Q: What does RPBE give for chlorine at the coincidence-lattice interface between the (111) face of Rh and the (001) face of TiN (one solute per 1.00 nm² of interface, lattice-matched at 16:11 surface cells with a 4.3° twist, mismatch strain of 2.4% and -0.8% taken up by TiN) (remark: the same calculation in r2SCAN missed its lab check; an idealized interface, with no sites tried inside the TiN)?
A: The Rice-Wang change in the work of separation per solute atom (negative if embrittling) (solute on the Rh fracture surface) is -3.10 eV.

Task: estimate the RPBE result for a single adatom of Cu on Mo(110) with one quarter of its top-layer sites taken by Sb (remark: the same calculation in r2SCAN+rVV10 missed its lab check on metal adatoms; the added element's arrangement is assumed).
Answer: adsorption energy from the free atom (negative if bound) -2.472 eV

Q: What does r²SCAN+rVV10 give for MeSH adsorbed on bare α-Al2O3(0001) (adsorbed without dissociation, 0.73/nm²)?
A: The net Bader charge on the adsorbate is 0.03 e and the vacuum level shift on adsorption is -0.50 eV.

Task: estimate the PBEsol on r²SCAN+rVV10 geometries result for a shorted capacitor of tetragonal (P4mm) KNbO3 (001) between VO2-ended SrVO3(001) electrodes (17 cation planes thick, ending in KO, cubic perovskite SrVO3 strained to fit the film, abrupt single-domain model) (remark: the same calculation in HSE06 missed its lab check; sensitive to the k-mesh; sensitive to spin; carriers spilled into the film in r2SCAN+rVV10, so barriers and fields reflect a pinned band edge, not the interface).
Answer: electron barrier (interface that the polarization points away from) -0.04 eV, electron barrier (interface that the polarization points toward) -0.22 eV, hole barrier (interface that the polarization points away from) 1.59 eV and hole barrier (interface that the polarization points toward) 1.77 eV

Task: estimate the RPBE + transition-state theory with a kT/h prefactor result for a regular Ge-Ge bond near the interface of GeO2 on Ge(001) (1.1 Å into the Ge from interface 1, total charge 0, reaction: Ge-Ge + H2O → Ge-OH + H-Ge) (remark: one path at one site in one model; an end point may not be fully relaxed; not checked against measurements).
Answer: log10 of the zero-point-corrected forward rate per second (at 125 °C) -14.8, log10 of the zero-point-corrected forward rate per second (at 400 °C) -3.3, log10 of the zero-point-corrected reverse rate per second (at 125 °C) 4.9 and log10 of the zero-point-corrected reverse rate per second (at 400 °C) 8.4

Q: What does DFT (r2SCAN) give for a N–P defect pair (N_O–P_Si) in hafnon (hafnium silicate) (charge -2, Cs symmetry, local vibrational mode: the 3rd highest of 3, in a phonon gap)?
A: The share of the mode's kinetic energy (on an O 2.54 Å from the defect's N) is 0.49, the share of the mode's kinetic energy (on the defect's N) is 0.33, the share of the mode's kinetic energy (on the defect's P) is 0.04 and the angle of the motion from the c axis (for the defect's N) is 89 degrees.

Task: estimate the r²SCAN on r²SCAN+rVV10 geometries result for a C atom (in C6H18HfN3; bonded to 3 H and N; one of 6 alike) of the adsorbed product of the step Hf(NMe2)4 → Hf(NMe2)3* + NMe2* on bare (101) surface of anatase TiO2 (adsorbed at a surface density of 0.86 × 10¹⁴ per cm²) (remark: the product may have lower forms).
Answer: Bader charge of C (ground state) 0.27 e, Bader charge of C (with the core hole, counting its charge) -0.78 e, adsorbate's gain of Bader electrons with the core hole (which overstates the charge transfer) 0.20 and range of the initial-state C 1s shifts over the like atoms (highest less lowest) 0.40 eV

Q: What does DFT (r2SCAN) give for substitutional N on the O site in amorphous In-Ga-O (In:Ga = 1:5) (on a threefold-coordinated O site with Ga (1.87, 1.89 Å) and In (2.13 Å) neighbors in the pristine host) (remark: a learned potential made the glass; not checked against measurements, and a related check on crystals missed; a single hole may be bound too weakly; one site in one model)?
A: The effective correlation energy U is 0.08 eV.

Q: What does RPBE give for a single Mo adatom on Ru(0001), with a quarter layer of O in hcp hollows (2×2) (before reaction with the surface) (remark: the same calculation in r2SCAN+rVV10 missed its lab check; rests on an intact structure that is metastable against reacting with the surface)?
A: The binding energy against the free atom (positive if bound) is 3.39 eV.

Q: What does LAK ΔSCF on r²SCAN geometries give for an O atom (neighbours Ga at 1.91 Å (which has 4 O), In at 2.10 Å (6 O), In at 2.11 Å (5 O); 2.44 Å from the defect) at an O vacancy holding one H (charge -1; as H on metal; the missing O was bonded to 2 In and 2 Ga; nearest metals Ga at 2.0 Å, In at 2.1 Å, In at 2.2 Å, Ga at 2.2 Å and In at 3.5 Å) in amorphous InGaZnO_x (In/Ga/Zn molar ratio 3/2/1) (remark: not checked against measurements; a learned potential made the glass; metals trap two of the electrons, and in HSE06 such forms are almost never as stable as charge +1; without the cell's charged background, about 0.2 eV higher per unit of positive charge)?
A: The core-level O 1s binding-energy shift (relative to its element's mean in the defect-free film) is -0.67 eV.

Q: What does hybrid DFT (HSE06) give for oxygen vacancy (V_O) close to the interface between amorphous HfO2 and amorphous InGaZnO4 (6.7 Å into the amorphous InGaZnO4 from interface 2, total charge 0, reaction: the O vacancy + H2 → 2 H on its cations) (remark: one path at one site in one model; may include a change elsewhere in the stack; the reactants have a lower arrangement; the products have a lower arrangement; not checked against measurements)?
A: The reaction energy (final less initial state) is -0.27 eV.

Task: estimate the ωB97M-V//ωB97X-D3(BJ) result for the gas-phase dissociation FeCpEt(CO)⁻ (rearranged) → FeEt(CO)⁻ + Cp (remark: not checked against measurements; the double hybrid and the other functionals disagree; spin-contaminated).
Answer: dissociation energy at 0 K 3.20 eV

Task: estimate the RPBE on r²SCAN+rVV10 geometries result for single Cr atom on freestanding 1H-WS2 monolayer with one S vacancy in the top S layer (remark: not checked against measurements; assumes that the spin changes freely).
Answer: barrier to pass through the sheet from where it lands (from above) 4.29 eV and barrier to pass through the sheet from where it lands (from below) 3.02 eV

Q: What does B3LYP-D4/C-PCM give for the second activated complex formed as water breaks the Si–N bond of Si(NH2)(OH)2-NHSiH3 (a cluster mimicking silicon nitride) with the help of H3PO4 in an aqueous medium (3 further explicit waters, etchant at 1 mol/L, associative path; at this point: H transfer)?
A: The Si-N distance (bond to the leaving group) is 1.754 Å and the magnitude of the imaginary frequency is 607 cm-1.

Task: estimate the r²SCAN-D4//PBE0-D3(BJ) result for the gas-phase reaction GeH4 + NH3 → GeH3(NH2) + H2 (remark: not checked against measurements; the barrier from the reactants' complex may be much higher).
Answer: activation enthalpy at 298 K (one step, from separated reactants) 198.1 kJ/mol

Q: What does LAK + Landauer transport give for the fcc Cu(111) / Al3-terminated C15 Al2Ca(111) junction (listed from the bottom up, matched at 19:4 surface cells, strained by up to 1.2%, each crystal's close-packed rows turned from the last one's by 23°) (remark: the same calculation in r2SCAN missed its lab check on sharp joins of pure metals; an idealized interface; a layer is distorted or partly rebuilt)?
A: The specific resistance is 1.00 fΩ m², the mean electron reflection probability (incident from the lower Cu) is 60.1 %, the mean electron reflection probability (incident from the upper Al2Ca) is 28.6 % and the Landauer conductance per area is 0.4437 ×10¹⁵ S/m².

Q: What does transition-state theory on r²SCAN+rVV10 (no better than guessing on published processes) give for the initial uptake of AlCl3 with no inhibitor on bare Cu(111) versus amorphous SiO2 with 4.1 OH per nm² (precursor at 10 Pa) (remark: this method missed its lab check on sticking probabilities; first steps on ideal surfaces, not a film's selectivity; one patch of a glass that a learned potential made; the limits are for a further step that takes 1 s or no time; the reference surface relaxed to a lower form; the slab has a lower form; this approach missed its lab check on selectivity; uptake on Cu(111) may be too high; uptake on SiO2 may be too high)?
A: The lower limit of log10 of the uptake rate on Cu(111) over that on SiO2 (250 °C) is -1.7, the lower limit of log10 of the uptake rate on Cu(111) over that on SiO2 (350 °C) is -3.9, the upper limit of log10 of the uptake rate on Cu(111) over that on SiO2 (250 °C) is 0.0 and the upper limit of log10 of the uptake rate on Cu(111) over that on SiO2 (350 °C) is 0.0.

Q: What does ωB97M-V/SMD//B3LYP-D4 give for the aqueous reaction HF + [Si(OH)(BH3)(SiH3)2]⁻ → [SiF(OH)(BH3)(SiH3)]⁻ + SiH4 (non-ionized species at 1 mol·L⁻¹ in pure water, solvent not modeled explicitly) (remark: ωB97M-V favors borates' fluorination far too much, to judge by measurements; the continuum hydrates HF too weakly; continuum solvation is poor at so high a charge)?
A: The Gibbs energy of reaction at 25 °C is -148.5 kJ/mol and the electronic energy of reaction is -141.9 kJ/mol.

Q: What does HSE06 on r²SCAN geometries give for an O atom (bonded to 4 Zn; 3.41 Å from the defect) at an O vacancy (charge +2; the missing O was bonded to 1 In, 2 Ga and 1 Zn; nearest metals In at 2.2 Å, Ga at 2.2 Å, Ga at 2.4 Å, Zn at 3.1 Å and Ga at 3.2 Å) in amorphous In-Ga-Zn oxide (In:Ga:Zn = 4:2:3) (remark: such values missed their lab check; a learned potential made the glass; the structure isn't a minimum in HSE06)?
A: The quadrupole coupling C_Q of ¹⁷O is -2.24 MHz.

Task: estimate the transition-state theory on ωB97M-V//r²SCAN+rVV10 result for the reaction O-H* + Ru(chd)(CO)3 → O-Ru(CO)3(chd·H)* (Ru(chd)(CO)3 = tricarbonyl(1,3-cyclohexadiene)ruthenium) at a full inhibitor layer of (dimethylamino)trimethylsilane (bound by SiMe3(NMe2) + H* → SiC3H9* + C2H7N; 2.8 per nm²) on amorphous SiO2 with 4.1 OH/nm² (surface cell area 1.45 nm², p = 10 Pa) (remark: not checked against measurements; from a constrained structure, not a true saddle; one patch of a glass that a learned potential made; the slab has a lower form; with estimated vibrations).
Answer: log10 of the rate constant of the reaction from the adsorbed state in s⁻¹ (250 °C) -32.5

Task: estimate the r²SCAN+rVV10 result for the band of the bend of SiH bonded to three Si (2 modes per cell) at the reacting site before the step SiH2Cl* → SiH* + HCl(g) (at two bonded surface atoms (Ge-SiH2Cl and Ge-H)) on H-terminated Si(110) (apart from the reaction site) (1.3 nm² supercell).
Answer: harmonic wavenumber of the band's lowest mode 619 cm-1 and harmonic wavenumber of the band's highest mode 639 cm-1

Task: estimate the DFT-LDA result for rock salt AlN with Cr on 25% of the cation sites (stress-free, one quasi-random Al36Cr12N48 cell) (remark: not checked against measurements; an electronic state is unsure).
Answer: lattice constant a 4.026 Å

Q: What does DFT (r2SCAN) give for substitutional Cl on the O site in amorphous In-Ga-O (In:Ga = 3:1) (charge +1, as a chloride ion, with Cl bonded to Ga at 2.42 Å, In at 2.50 Å, Ga at 2.55 Å, In at 2.81 Å) (remark: a learned potential made the glass)?
A: The highest harmonic wavenumber of the defect's atoms, with the host held is 296 cm-1 and the Bader charge of that Cl is -0.65 e.

Q: What does r²SCAN-D4//ωB97X-D3(BJ) give for the CFClI + I channel of gas-phase CFClI2 dissociation (remark: not checked against measurements)?
A: The bond dissociation energy at 0 K is 1.65 eV.